Q: What does harmonic transition-state theory on rev-vdW-DF2 give for the reaction MoHCp(CO)3* + O* → MoH(cyclo[CCHCHCHCH])(CO)3* + OH* on Mo(110) (remark: this method missed its lab check on barriers; a much lower path may exist)?
A: The log10 of the forward rate constant in s⁻¹ (200 °C, per site at unit coverages) is -16.6, the log10 of the forward rate constant in s⁻¹ (300 °C, per site at unit coverages) is -11.2, the log10 of the forward rate constant in s⁻¹ (400 °C, per site at unit coverages) is -7.5 and the log10 of the backward rate constant in s⁻¹ (300 °C, per site at unit coverages) is -3.9.

Task: estimate the harmonic transition-state theory on RPBE//rev-vdW-DF2 result for the MoSi₂(110) surface step MoO(OH)(a) → MoO₂(a) + H(a) (tetragonal phase, Mo/Si-terminated).
Answer: log10 of the forward rate constant in s⁻¹ (200 °C) 4.1, log10 of the forward rate constant in s⁻¹ (300 °C) 5.6, log10 of the forward rate constant in s⁻¹ (400 °C) 6.6 and log10 of the backward rate constant in s⁻¹ (300 °C, per site at unit coverages) 4.0

Task: estimate the harmonic transition-state theory on r2SCAN+rVV10//rev-vdW-DF2 result for the reaction Ru(acac)3* → Ru(acac)2* + acac* on Ru(10-15) (acac: acetylacetonate) (remark: the same calculation in rev-vdW-DF2 missed its lab check on barriers; the barrier may be too low, as DFT didn't follow the whole path; the barrier may be far too high, as the path may not begin at the reactant's lowest pose).
Answer: log10 of the forward rate constant in s⁻¹ (200 °C) 6.3, log10 of the forward rate constant in s⁻¹ (300 °C) 7.4, log10 of the forward rate constant in s⁻¹ (400 °C) 8.2, log10 of the backward rate constant in s⁻¹ (300 °C, per site at unit coverages) -8.4 and log10 of the reaction probability per collision from the gas (300 °C) 0.0

Q: What does harmonic transition-state theory on r2SCAN+rVV10//rev-vdW-DF2 give for the reaction Rh(acac)(CO)2* → Rh(CH3C(O)CHC(CH2)O)(CO)2* + H* on Rh(111) precovered with 10.2 Si per nm² (1.57 nm² cell, acac: acetylacetonate) (remark: the same calculation in rev-vdW-DF2 missed its lab check on clean surfaces' barriers; the slab's lower magnetic state isn't used; may be too fast, as any rise to the separated fragments isn't counted)?
A: The log10 of the forward rate constant in s⁻¹ (200 °C) is 2.8, the log10 of the forward rate constant in s⁻¹ (300 °C) is 4.5, the log10 of the forward rate constant in s⁻¹ (400 °C) is 5.7 and the log10 of the reaction probability per collision from the gas (300 °C) is 0.0.

Task: estimate the harmonic transition-state theory on RPBE//rev-vdW-DF2 result for bond cleavage in Si₃H₈* to yield SiH₃SiH₂* and SiH₃* on the Si-terminated TiSi(210) slab (bulk cell with b < c < a) (remark: an adsorbate has partly split; it probably has a faster way to split).
Answer: log10 of the forward rate constant in s⁻¹ (200 °C) 9.8, log10 of the forward rate constant in s⁻¹ (300 °C) 10.3 and log10 of the forward rate constant in s⁻¹ (400 °C) 10.6

Task: estimate the harmonic transition-state theory on rev-vdW-DF2 result for the reaction of adsorbed Ti(CH₃)Cl₃ with adsorbed H to give adsorbed Ti(CH₃)Cl₂ and adsorbed HCl on Al-terminated γ-TiAl(110) (remark: this method missed its lab check on barriers).
Answer: log10 of the forward rate constant in s⁻¹ (200 °C, per site at unit coverages) -8.5, log10 of the forward rate constant in s⁻¹ (300 °C, per site at unit coverages) -4.5, log10 of the forward rate constant in s⁻¹ (400 °C, per site at unit coverages) -1.7 and log10 of the backward rate constant in s⁻¹ (300 °C, per site at unit coverages) 11.9

Task: estimate the harmonic transition-state theory on optB88-vdW//rev-vdW-DF2 result for cyclo[CH(SiCl)CHCHCHCH]* → cyclo[CH(Si)CHCHCHCH]* + Cl* on CsCl-type RuSi(110) with mixed Ru/Si termination (remark: the same calculation in rev-vdW-DF2 missed its lab check on barriers).
Answer: log10 of the forward rate constant in s⁻¹ (200 °C) 2.5, log10 of the forward rate constant in s⁻¹ (300 °C) 4.2, log10 of the forward rate constant in s⁻¹ (400 °C) 5.5 and log10 of the backward rate constant in s⁻¹ (300 °C, per site at unit coverages) 11.7

Q: What does harmonic transition-state theory on rev-vdW-DF2 give for the reaction Ir(acac)(CO)2* + O* → Ir(acac)(CO)* + CO2* on Ir(111) (acac: acetylacetonate) (remark: this method missed its lab check on barriers; the saddle is only one stage's, and another may be higher; DFT didn't follow the whole path)?
A: The log10 of the forward rate constant in s⁻¹ (200 °C, per site at unit coverages) is -3.9, the log10 of the forward rate constant in s⁻¹ (300 °C, per site at unit coverages) is -1.2, the log10 of the forward rate constant in s⁻¹ (400 °C, per site at unit coverages) is 0.7 and the log10 of the backward rate constant in s⁻¹ (300 °C, per site at unit coverages) is 2.8.

Task: estimate the harmonic transition-state theory on r2SCAN+rVV10//rev-vdW-DF2 result for Ti(CH₃CH(CH₃)O)(NH₂)* → Ti(NH₂)* + CH₃CH(CH₃)O* on the N/Ti-terminated TiN(100) surface (remark: the same calculation in rev-vdW-DF2 missed its lab check on barriers; the saddle has no imaginary mode on a rigid slab).
Answer: log10 of the forward rate constant in s⁻¹ (200 °C) -10.9, log10 of the forward rate constant in s⁻¹ (300 °C) -6.9, log10 of the forward rate constant in s⁻¹ (400 °C) -4.0 and log10 of the backward rate constant in s⁻¹ (300 °C, per site at unit coverages) 7.6

Q: What does harmonic transition-state theory on rev-vdW-DF2 give for dissociation of adsorbed CH₂NH₂ into CHNH₂* and H* on Si-terminated TaSi₂(101̄2) (remark: this method missed its lab check on barriers)?
A: The log10 of the forward rate constant in s⁻¹ (200 °C) is 1.3, the log10 of the forward rate constant in s⁻¹ (300 °C) is 3.3 and the log10 of the forward rate constant in s⁻¹ (400 °C) is 4.8.

Task: estimate the harmonic transition-state theory on rev-vdW-DF2 result for the dissociation of star-shaped C4* into CCC* and C* on Si-terminated NiSi₂(111) (star-C4: three bare carbon atoms around a fourth) (remark: this method missed its lab check on barriers; the surface itself rearranges; the barrier may be far too high, as the path may not begin at the reactant's lowest pose).
Answer: log10 of the forward rate constant in s⁻¹ (200 °C) 7.2, log10 of the forward rate constant in s⁻¹ (300 °C) 8.4, log10 of the forward rate constant in s⁻¹ (400 °C) 9.2 and log10 of the backward rate constant in s⁻¹ (300 °C, per site at unit coverages) 1.5

Q: What does harmonic transition-state theory on r2SCAN+rVV10//rev-vdW-DF2 give for the dissociation of adsorbed SiHOCH(CH₃)₂ into adsorbed SiOCH(CH₃)₂ and adsorbed H on the Si-terminated (021) surface of C49-TiSi₂ (indexed with a < c < b) (remark: the same calculation in rev-vdW-DF2 missed its lab check on barriers; the surface itself rearranges)?
A: The log10 of the forward rate constant in s⁻¹ (200 °C) is 12.6, the log10 of the forward rate constant in s⁻¹ (300 °C) is 12.8 and the log10 of the forward rate constant in s⁻¹ (400 °C) is 13.0.

Q: What does harmonic transition-state theory on optB88-vdW//rev-vdW-DF2 give for the reaction Ta(N(CH3)2)3(NH)* + H* → Ta(N(CH3)2)2(NH)* + HN(CH3)2* on N-terminated ε-TaN(10-11) (remark: the same calculation in rev-vdW-DF2 missed its lab check on barriers; the saddle is only one stage's, and another may be higher; a much lower path may exist; DFT didn't follow the whole path)?
A: The log10 of the forward rate constant in s⁻¹ (200 °C, per site at unit coverages) is -8.7, the log10 of the forward rate constant in s⁻¹ (300 °C, per site at unit coverages) is -4.9, the log10 of the forward rate constant in s⁻¹ (400 °C, per site at unit coverages) is -2.3 and the log10 of the backward rate constant in s⁻¹ (300 °C, per site at unit coverages) is -5.6.

Q: What does harmonic transition-state theory on rev-vdW-DF2 give for the reaction AlH(CH3)* → AlH* + CH3* on Al-terminated θ-CuAl2(001) (remark: this method missed its lab check on barriers)?
A: The log10 of the forward rate constant in s⁻¹ (200 °C) is 7.5, the log10 of the forward rate constant in s⁻¹ (300 °C) is 8.3, the log10 of the forward rate constant in s⁻¹ (400 °C) is 8.8 and the log10 of the backward rate constant in s⁻¹ (300 °C, per site at unit coverages) is 9.1.

Task: estimate the harmonic transition-state theory on optB88-vdW//rev-vdW-DF2 result for the elementary step Co(CO)(NO)* → Co(NO)* + CO* on CoSi₂(110) with mixed Co/Si termination (remark: the same calculation in rev-vdW-DF2 missed its lab check on barriers; the surface itself rearranges; the saddle is mainly another motion than the bond's breaking).
Answer: log10 of the forward rate constant in s⁻¹ (200 °C) 10.7, log10 of the forward rate constant in s⁻¹ (300 °C) 11.0, log10 of the forward rate constant in s⁻¹ (400 °C) 11.2 and log10 of the backward rate constant in s⁻¹ (300 °C, per site at unit coverages) 5.5

Q: What does harmonic transition-state theory on r2SCAN+rVV10//rev-vdW-DF2 give for the elementary step *Al(Me-amd)(CH₃) → *Al(Me-amd) + *CH₃ over Al/Ni-terminated NiAl(110) (Me-amd: N,N'-dimethylacetamidinate) (remark: the same calculation in rev-vdW-DF2 missed its lab check on barriers)?
A: The log10 of the forward rate constant in s⁻¹ (200 °C) is 4.6, the log10 of the forward rate constant in s⁻¹ (300 °C) is 6.0, the log10 of the forward rate constant in s⁻¹ (400 °C) is 7.1 and the log10 of the backward rate constant in s⁻¹ (300 °C, per site at unit coverages) is 8.8.

Q: What does harmonic transition-state theory on rev-vdW-DF2 give for the reaction Al(CH2CHCH2)(N(CH3)2)2* → Al(N(CH3)2)2* + CH2CHCH2* on Al/Co-terminated CoAl(110) (remark: this method missed its lab check on barriers; the program warned about an electronic state)?
A: The log10 of the forward rate constant in s⁻¹ (200 °C) is 8.7, the log10 of the forward rate constant in s⁻¹ (300 °C) is 9.6 and the log10 of the forward rate constant in s⁻¹ (400 °C) is 10.3.

Task: estimate the harmonic transition-state theory on r2SCAN+rVV10//rev-vdW-DF2 result for the reaction C6H6* → cyclo[CCHCHCHCHCH]* + H* on Si-terminated Mo3Si(110) (remark: the same calculation in rev-vdW-DF2 missed its lab check on barriers).
Answer: log10 of the forward rate constant in s⁻¹ (200 °C) 1.9, log10 of the forward rate constant in s⁻¹ (300 °C) 3.7, log10 of the forward rate constant in s⁻¹ (400 °C) 5.0, log10 of the backward rate constant in s⁻¹ (300 °C, per site at unit coverages) 5.9 and log10 of the reaction probability per collision from the gas (300 °C) -6.8

Q: What does harmonic transition-state theory on RPBE//rev-vdW-DF2 give for the elementary step Ni(PF₃)₂* → Ni(PF₃)* + PF₃* on NiSi(111) with mixed Ni/Si termination?
A: The log10 of the forward rate constant in s⁻¹ (200 °C) is 8.3, the log10 of the forward rate constant in s⁻¹ (300 °C) is 9.1, the log10 of the forward rate constant in s⁻¹ (400 °C) is 9.6 and the log10 of the backward rate constant in s⁻¹ (300 °C, per site at unit coverages) is 4.2.

Q: What does harmonic transition-state theory on r2SCAN+rVV10//rev-vdW-DF2 give for SiIOH* → SiOH* + I* on the Si-terminated tetragonal WSi₂(112) surface (remark: the same calculation in rev-vdW-DF2 missed its lab check on barriers)?
A: The log10 of the forward rate constant in s⁻¹ (200 °C) is 11.2, the log10 of the forward rate constant in s⁻¹ (300 °C) is 11.4 and the log10 of the forward rate constant in s⁻¹ (400 °C) is 11.6.

Task: estimate the harmonic transition-state theory on r2SCAN+rVV10//rev-vdW-DF2 result for H elimination from cyclo[CH₂CHCHCHCHCH]* to give C₆H₆* and H* on the (110) facet of W (remark: the same calculation in rev-vdW-DF2 missed its lab check on barriers).
Answer: log10 of the forward rate constant in s⁻¹ (200 °C) 12.9, log10 of the forward rate constant in s⁻¹ (300 °C) 12.9, log10 of the forward rate constant in s⁻¹ (400 °C) 13.0 and log10 of the backward rate constant in s⁻¹ (300 °C, per site at unit coverages) 3.9